The reaction [C4H10O3P]H* + Hf(NEtMe)4 → [C4H10O3P]Hf(NEtMe)3* + HNEtMe (Hf(NEtMe)4 = tetrakis(ethylmethylamido)hafnium) at a full inhibitor layer of butylphosphonic acid (bound by BuPO3H2 + OH* → PC4H10O3* + H2O; 3.3 per nm²) on a-HfO2 with a surface OH coverage of 6.7 per nm² (1.19 nm² supercell, gas pressure 10 Pa) was studied in transition-state theory on rev-vdW-DF2//r2SCAN+rVV10 (remark: not checked against measurements; from a constrained structure, not a true saddle; one patch of a glass that a learned potential made; with estimated vibrations), where its Arrhenius activation energy referenced to the adsorbed state at 250 °C equals 0.59 eV, its log10 of the rate constant from the adsorbed state in s⁻¹ at 250 °C equals 3.7, its log10 of the reverse rate constant in s⁻¹ at 250 °C equals 4.4 and its base-10 logarithm of the reactive sticking coefficient, 250 °C equals -10.9. Within transition-state theory on HSE06-D3(BJ)//r2SCAN+rVV10, the reaction Ru(tmm)(CO)3 → Ru(tmm)(CO)2* + CO (Ru(tmm)(CO)3 = tricarbonyl(trimethylenemethane)ruthenium) at a full inhibitor layer of butanoic acid (bound by nPrCOOH + OH* → C4H7O2* + H2O; 0.7 per nm²) on methylated a-SiO2 (SiOCH model) with 2.8 Si-CH3 and 1.4 OH per nm² (1.45 nm² supercell, gas pressure 10 Pa) (remark: not checked against measurements; an unconfirmed saddle; one patch of a glass that a learned potential made; the slab may have a lower form; with estimated vibrations) is found to have an Arrhenius activation energy referenced to the adsorbed state at 250 °C of 1.76 eV, a log10 of the rate constant from the adsorbed state in s⁻¹ at 250 °C of -3.9, a log10 of the reverse rate constant in s⁻¹ at 250 °C of 9.1 and a base-10 logarithm of the reactive sticking coefficient, 250 °C of -16.4. Within transition-state theory on r2SCAN+rVV10, the reaction Ru(chd)(CO)3 → Ru(chd)(CO)2* + CO* (Ru(chd)(CO)3 = tricarbonyl(1,3-cyclohexadiene)ruthenium) at a full inhibitor layer of 3-hexyne (bound by hexyne → C6H9* + ½ H2; 3.2 per nm²) on clean Ru(0001) (1.57 nm² supercell, gas pressure 10 Pa) (remark: not checked against measurements; a higher saddle may lie on the way; from a constrained structure, not a true saddle; with estimated vibrations) is found to have an Arrhenius activation energy referenced to the adsorbed state at 250 °C of 1.40 eV, a log₁₀ of the Arrhenius prefactor for the surface reaction starting from the adsorbed state, in s⁻¹, at 250 °C of 10.2, a log10 of the rate constant from the adsorbed state in s⁻¹ at 250 °C of -3.2, a log10 of the reverse rate constant in s⁻¹ at 250 °C of -2.1 and a base-10 logarithm of the reactive sticking coefficient, 250 °C of -17.3. Within transition-state theory on ωB97M-V//r2SCAN+rVV10, the reaction NH2* + benzotriazole → C6H4N3* + NH3 on NH2/NH-terminated amorphous Si3N4 (4.3 NH2/nm², 4.3 NH/nm²) (1.16 nm² supercell, gas pressure 10 Pa) (remark: r2SCAN+rVV10 missed its lab check on sticking probabilities; its edge-sharing tetrahedra may be unusually reactive; one patch of a glass that a learned potential made; the saddle may be that of another motion; the slab has a lower form) is found to have an Arrhenius activation energy referenced to the adsorbed state at 250 °C of 1.22 eV, a log10 of the rate constant from the adsorbed state in s⁻¹ at 250 °C of 1.1, a log10 of the reverse rate constant in s⁻¹ at 250 °C of 4.4 and a base-10 logarithm of the reactive sticking coefficient, 250 °C of -6.1. The reaction O-H* + Hf(NMe2)4 → O-Hf(NMe2)3* + HNMe2 (Hf(NMe2)4 = tetrakis(dimethylamido)hafnium) at a full inhibitor layer of pyridine (bound by pyridine + H* → C5H6N*; 1.4 per nm²) on a-TiO2 with a surface OH coverage of 4.1 per nm² (1.46 nm² supercell, gas pressure 10 Pa) was studied in transition-state theory on r2SCAN+rVV10 (remark: not checked against measurements; from a constrained structure, not a true saddle; one patch of a glass that a learned potential made; the reference layer relaxed to a lower form; with estimated vibrations), where its Arrhenius activation energy referenced to the adsorbed state at 250 °C equals 0.57 eV, its log₁₀ of the Arrhenius prefactor for the surface reaction starting from the adsorbed state, in s⁻¹, at 250 °C equals 13.1, its log10 of the rate constant from the adsorbed state in s⁻¹ at 250 °C equals 7.6 and its base-10 logarithm of the reactive sticking coefficient, 250 °C equals 0.0. The reaction Si(nPr)(OMe)3 → Si(nPr)(OMe)2* + OMe* (Si(nPr)(OMe)3 = trimethoxy(propyl)silane) on OH-terminated a-MoO3 (4.1 OH/nm²) as a model for molybdenum native oxide (1.46 nm² supercell, gas pressure 10 Pa) was studied in transition-state theory on rev-vdW-DF2//r2SCAN+rVV10 (remark: this method missed its lab check on sticking probabilities; from a constrained structure, not a true saddle; one patch of a glass that a learned potential made; with estimated vibrations), where its Arrhenius activation energy referenced to the adsorbed state at 250 °C equals 0.66 eV, its log10 of the rate constant from the adsorbed state in s⁻¹ at 250 °C equals 5.5, its log10 of the reverse rate constant in s⁻¹ at 250 °C equals 3.7 and its log10 of the site-normalized forward reaction rate in s⁻¹ at 250 °C, treating the reaction as irreversible equals -1.4. Within transition-state theory on rev-vdW-DF2//r2SCAN+rVV10, the reaction MoOF4 → MoF4* + O* at a full inhibitor layer of acetylacetone (enol) (bound by Hacac → C5H7O2* + ½ H2; 2.7 per nm²), less one molecule per cell, on clean W(110) (1.48 nm² supercell, gas pressure 10 Pa) (remark: not checked against measurements; its electronic state is in doubt; with estimated vibrations) is found to have an Arrhenius activation energy referenced to the adsorbed state at 400 °C of 0.36 eV, a log10 of the rate constant from the adsorbed state in s⁻¹ at 400 °C of 10.6, a log10 of the reverse rate constant in s⁻¹ at 400 °C of 6.2 and a base-10 logarithm of the reactive sticking coefficient, 400 °C of 0.0. Within transition-state theory on r2SCAN+rVV10, the reaction O-H* + Hf(NMe2)4 → O-Hf(NMe2)3* + HNMe2 (Hf(NMe2)4 = tetrakis(dimethylamido)hafnium) at a full inhibitor layer of (dimethylamino)trimethylsilane (bound by SiMe3(NMe2) + H* → SiC3H9* + C2H7N; 2.5 per nm²), less one molecule per cell, on native-oxide model for ruthenium consisting of a disordered RuO2 layer on Ru(0001) with 3.8 OH per square nanometre (1.57 nm² supercell, gas pressure 10 Pa) (remark: not checked against measurements; from a constrained structure, not a true saddle; one patch of a glass that a learned potential made; the top may be a constrained point on the way into the layer; with estimated vibrations) is found to have an Arrhenius activation energy referenced to the adsorbed state at 250 °C of 0.81 eV, a log₁₀ of the Arrhenius prefactor for the surface reaction starting from the adsorbed state, in s⁻¹, at 250 °C of 12.1, a log10 of the rate constant from the adsorbed state in s⁻¹ at 250 °C of 4.3, a log10 of the reverse rate constant in s⁻¹ at 250 °C of -10.5 and a base-10 logarithm of the reactive sticking coefficient, 250 °C of -5.8. Within transition-state theory on rev-vdW-DF2//r2SCAN+rVV10, the reaction O-H* + WCl5 → O-WCl4* + HCl at a full inhibitor layer of acetylacetone (enol) (bound by Hacac + OH* → C5H7O2* + H2O; 3.6 per nm²) on a-Al2O3 with a surface OH coverage of 7.2 per nm² (1.11 nm² supercell, gas pressure 10 Pa) (remark: not checked against measurements; a surface atom is drawn up, over an unknown barrier; an unconfirmed saddle; one patch of a glass that a learned potential made; the slab has a lower form; with estimated vibrations) is found to have an Arrhenius activation energy referenced to the adsorbed state at 400 °C of 1.56 eV, a log10 of the rate constant from the adsorbed state in s⁻¹ at 400 °C of 0.5, a log10 of the reverse rate constant in s⁻¹ at 400 °C of 4.6 and a base-10 logarithm of the reactive sticking coefficient, 400 °C of -12.3. Within transition-state theory on rev-vdW-DF2//r2SCAN+rVV10, the reaction ethanedithiol → C2H5S2* + H* (by S-H scission, on the surface's metal atoms; ethanedithiol = 1,2-ethanedithiol) on clean TiN(100) (1.16 nm² supercell, gas pressure 10 Pa) (remark: this method missed its lab check on sticking probabilities; a structure isn't fully relaxed; its electronic state is in doubt; with estimated vibrations) is found to have an Arrhenius activation energy referenced to the adsorbed state at 250 °C of 0.54 eV and a log10 of the rate constant from the adsorbed state in s⁻¹ at 250 °C of 7.2. The reaction BuNH2 → C4H10N* + H* (by C-H scission; BuNH2 = butylamine) on clean Cu(111) (0.88 nm² supercell, gas pressure 10 Pa) was studied in transition-state theory on rev-vdW-DF2//r2SCAN+rVV10 (remark: this method missed its lab check on sticking probabilities), where its Arrhenius activation energy referenced to the adsorbed state at 250 °C equals 1.06 eV, its log10 of the rate constant from the adsorbed state in s⁻¹ at 250 °C equals 3.2 and its base-10 logarithm of the reactive sticking coefficient, 250 °C equals -5.6. The reaction SiH3Cl → SiH3* + Cl* on clean p(2×2)-reconstructed Si(100) surface with asymmetric dimers (1.18 nm² supercell, gas pressure 10 Pa) was studied in transition-state theory on optB88-vdW//r2SCAN+rVV10 (remark: r2SCAN+rVV10 missed its lab check on sticking probabilities; a lower path may exist; with estimated vibrations), where its Arrhenius activation energy referenced to the adsorbed state at 250 °C equals 0.23 eV, its log10 of the rate constant from the adsorbed state in s⁻¹ at 250 °C equals 9.6, its log10 of the reverse rate constant in s⁻¹ at 250 °C equals -6.7 and its base-10 logarithm of the reactive sticking coefficient, 250 °C equals -1.5. Within transition-state theory on r2SCAN+rVV10, the reaction [C2H3O2]* + Ru(tmm)(CO)3 → [C2H3O2]Ru(tmm)(CO)2* + CO (Ru(tmm)(CO)3 = tricarbonyl(trimethylenemethane)ruthenium) at a full inhibitor layer of acetic acid (bound by AcOH + OH* → C2H3O2* + H2O; 5.7 per nm²) on wurtzite CoO(0001) with 5.7 bridging OH per nm² (a model of native cobalt oxide) (1.40 nm² supercell, gas pressure 10 Pa) (remark: not checked against measurements; an unconfirmed saddle; with estimated vibrations) is found to have an Arrhenius activation energy referenced to the adsorbed state at 250 °C of 2.17 eV, a log₁₀ of the Arrhenius prefactor for the surface reaction starting from the adsorbed state, in s⁻¹, at 250 °C of 13.0, a log10 of the rate constant from the adsorbed state in s⁻¹ at 250 °C of -7.9, a log10 of the reverse rate constant in s⁻¹ at 250 °C of 7.2 and a base-10 logarithm of the reactive sticking coefficient, 250 °C of -22.5. Within transition-state theory on r2SCAN+rVV10, the reaction SiMe2(NMe2)2 → C6H17N2Si* + H* (by C-H scission; SiMe2(NMe2)2 = bis(dimethylamino)dimethylsilane) on clean Co(0001) (0.84 nm² supercell, gas pressure 10 Pa) (remark: this method missed its lab check on sticking probabilities; crowded by its periodic images) is found to have an Arrhenius activation energy referenced to the adsorbed state at 250 °C of 0.54 eV, a log₁₀ of the Arrhenius prefactor for the surface reaction starting from the adsorbed state, in s⁻¹, at 250 °C of 12.4, a log10 of the rate constant from the adsorbed state in s⁻¹ at 250 °C of 7.2, a log10 of the reverse rate constant in s⁻¹ at 250 °C of 4.7 and a base-10 logarithm of the reactive sticking coefficient, 250 °C of -0.4. Within transition-state theory on HSE06-D3(BJ)//r2SCAN+rVV10, the reaction C4H9S* + H2 → BuSH + H* at a full inhibitor layer of butanethiol (bound by BuSH + OH* → C4H9S* + H2O; 3.0 per nm²) on hydroxylated monoclinic ZrO2(-111), with 4.5 bridging OH per nm² (1.33 nm² cell, gas at 10 Pa) (remark: r2SCAN+rVV10 missed its lab check on layers' densities and losses; a higher saddle may lie on the way; the reference surface relaxed to a lower form; the surface rearranged as it relaxed) is found to have an Arrhenius activation energy referenced to the adsorbed state at 250 °C of 0.80 eV, a log10 of the rate constant from the adsorbed state in s⁻¹ at 250 °C of 4.6, a log10 of the reverse rate constant in s⁻¹ at 250 °C of 12.7 and a base-10 logarithm of the reactive sticking coefficient, 250 °C of -16.5. Within transition-state theory on rev-vdW-DF2//r2SCAN+rVV10, the reaction Mo(CO)6 → Mo(CO)5* + CO* at a full inhibitor layer of aniline (bound by aniline → C6H6N* + ½ H2; 2.6 per nm²) on clean Mo(110) (1.54 nm² supercell, gas pressure 10 Pa) (remark: not checked against measurements; with estimated vibrations) is found to have an Arrhenius activation energy referenced to the adsorbed state at 250 °C of 1.30 eV, a log10 of the rate constant from the adsorbed state in s⁻¹ at 250 °C of -3.6, a log10 of the reverse rate constant in s⁻¹ at 250 °C of -2.6 and a base-10 logarithm of the reactive sticking coefficient, 250 °C of -17.0.